First-principles data

FeOCl (ferric oxychloride) (Cm, monoclinic) was studied in r2SCAN+U (remark: the magnetic order is undecided), where its largest atomic magnetic moment equals 3.94 μB, its Js equals 0.23 T and its energy advantage of parallel spin alignment over the best alternative arrangement equals -125 meV per magnetic atom.